Calculated properties

compound; space group; case; theory; ΔE vs. the undeformed cell [meV atom⁻¹]; σ_shear [GPa]
Ti2Ni2Cu2Al9; P3m1, #156; sheared by +2.25% between the [0001] and [11-20] axes; PET-OMat-S (machine-learned potential); 1.375; 1.287